Simulation summary

I$_{6}$MnRb$_{2}$ [Fm$\bar{3}$m] by r²SCAN => atomic volume 41 Å³ per atom
CaCu3Si4O12 [Im-3] by B3LYP => atomic volume 9 Å³ per atom
CaFeNiSi$_{2}$ [I$\bar{4}$m2] by PET-OMat-S (machine-learned potential) (remark: without LO-TO splitting) => top zone-centre optical mode 382 cm-1
GaTi$_{3}$Zn$_{2}$ [C2/m], Al incorporated on the Ga sublattice, substituted fraction x = 1/6 by LDA => N(E) within ~0.4 eV of E$_{F}$ 0.913 states/eV per atom
KTe (dipotassium ditelluride) [P6$_{3}$/mmc], (11$\bar{2}$0) surface, 5.6 Å thick by r²SCAN => CBM depth below vacuum 2.1 eV
AuNb$_{6}$Ru [Pm$\bar{3}$], neutral Nb vacancy, 32-atom supercell, referenced to the pure elements by HSE06 (remark: doubtful: it includes the strain energy of another functional's geometry) => defect formation enthalpy ΔH$_{f}$ 3.3 eV
ordered Al$_{0.75}$Ga$_{0.25}$SF [P3m1] by PET-MAD-S 1.6+D3(BJ) (machine-learned potential) => bulk elastic modulus 38 GPa
MgPSn [R$\bar{3}$m] by PET-MAD-S 1.6 (machine-learned potential) => atomic volume 26 Å³ per atom
MnPdS$_{2}$(11$\bar{2}$0) surface [R$\bar{3}$m], 4.7 Å thick by vdW-DF2 => N(E) within ~0.2 eV of E$_{F}$ 0.612 states/eV per atom, degree of spin polarisation around E$_{F}$ 11.07 %, highest spin magnetic moment among all atomic sites 3.771 Bohr magnetons
ordered ZrBr$_{2.5}$Cl$_{0.5}$ [Amm2], neutral Cl vacancy, 32-atom supercell, referenced to the pure elements by HSE06+D3(BJ) (remark: doubtful: it includes the strain energy of another functional's geometry) => defect formation enthalpy ΔH$_{f}$ 4.7 eV
HfMnRhTi, (110)-oriented film, thickness ≈ 9 Å, Re substituted for the outermost Mn by HSE06 => calculated band gap E$_{g}$ 0.0 eV
As$_{5}$Ga$_{7}$P$_{2}$ [I$\bar{4}$m2], neutral As vacancy (site 2 of 3), simulation box of 28 atoms by r²SCAN (remark: doubtful) => total spin magnetic moment of the cell 0.500 Bohr magnetons, highest spin magnetic moment among all atomic sites 0.057 Bohr magnetons
Cu$_{2}$Sr$_{2}$Zn [Immm] by rMS-RPBEl => N(E) within ~0.2 eV of E$_{F}$ 0.499 states/eV per atom
2H-tungsten disulfide [P6$_{3}$/mmc], Al incorporated on the W sublattice, 12.5% Al doping by r²SCAN+D3(BJ) => length of lattice vector a 3.201 angstrom, cell length c 12.26 angstrom, average distance from the impurity site to the 6 nearest atoms 2.395 angstrom, volumetric strain based on volume per atom 0.916 %
Al2B4N5P [R3] by rev-vdW-DF2 => formation enthalpy -0.8 eV/atom
La2Ru3Co [R-3m], Y substituting for La, 1 in 8 by r²SCAN => substitution energy E$_{sub}$ -0.4 eV
Ge$_{4}$Ir [C2/c] by mTASK => N(E) within ~0.4 eV of E$_{F}$ 0.264 states/eV per atom
YPt4Ga2Al [R-3m], Pd substituting for Pt (4-fold site), 1 in 16 by mBEEF => N(E) within ~0.4 eV of E$_{F}$ 0.283 states/eV per atom
Al$_{3}$Fe$_{2}$Ni$_{3}$ [Amm2] by PET-OMat-S (machine-learned potential) => θ$_{D}$ from elastic constants 461.0 K
AlGaS$_{3}$ [Cc] by r²SCAN (remark: doubtful) => electron effective mass m* 0.38 m_0
YNbO$_{4}$ (yttrium niobate) [P2/c], (010) surface, 10.8 Å thick by HSEsol => ionization potential (IP) 8.2 eV
CdMg3Zn2O6 [Cm] by r²SCAN => atomic volume 13 Å³ per atom
AsBi$_{3}$Li$_{4}$Mg$_{4}$ [P$\bar{4}$3m] by PET-OMAD-S (machine-learned potential) => bulk elastic modulus 35 GPa
Pd$_{4}$PtRh, (001)-oriented film, thickness ≈ 13 Å, indices referred to the ordered cell, Ag substituted for the outermost Pd by PBEsol (remark: doubtful) => net spin moment 0.2 μB/atom
Pt$_{2}$Si$_{4}$TiW [P4/mmm], neutral W vacancy, simulation box of 32 atoms by HSE06 => N(E) within ~0.4 eV of E$_{F}$ 0.371 states/eV per atom
Pb$_{5}$S$_{5}$SeSn [P3m1] by DD-r²SCANH => calculated largest energy gap near the Fermi level 0.731 eV, calculated highest occupied to lowest unoccupied eigenvalue gap 0.731 eV
PdSe2 [Pa-3], Pb substituting for Pd, 12.5% Pb by r²SCAN => length of lattice vector a 6.358 angstrom, average distance from the impurity site to the 6 nearest atoms 2.980 angstrom, volumetric strain based on volume per atom 5.953 %
S$_{8}$TaV$_{2}$W [P3m1], neutral W-on-vanadium antisite (site 2 of 2), simulation box of 36 atoms by optB88-vdW => N(E) within ~0.4 eV of E$_{F}$ 0.460 states/eV per atom, degree of spin polarisation around E$_{F}$ -7.23 %, total spin magnetic moment of the cell 2.505 Bohr magnetons, highest spin magnetic moment among all atomic sites 0.851 Bohr magnetons
SbSr$_{2}$(100) surface [I4/mmm], 4.9 Å thick by r²SCAN => nearest-neighbor distance averaged over all atoms 3.295 angstrom, extent of the slab's atomic coordinates along the surface normal 4.548 angstrom, minimum nearest-neighbour distance 3.242 angstrom
ScTaRuIr [F-43m], Mo substituting for Ta, 1 in 8 by PBEsol => substitution energy E$_{sub}$ 1.3 eV
Fe$_{2}$Ga$_{3}$PtU$_{3}$ [P3], Au incorporated on the Fe sublattice (next to 6 Ga and 3 U), substituted fraction x = 1/6 by MS1 (remark: doubtful) => N(E) within ~0.4 eV of E$_{F}$ 1.397 states/eV per atom, degree of spin polarisation around E$_{F}$ 55.65 %, total spin magnetic moment of the cell 11.04 Bohr magnetons, highest spin magnetic moment among all atomic sites 1.759 Bohr magnetons
Cd$_{6}$S$_{2}$SeTe$_{3}$ [P3m1], neutral Te-on-S antisite (site 2 of 2), 36-atom supercell, referenced to the pure elements by PBEsol => defect formation enthalpy ΔH$_{f}$ 0.3 eV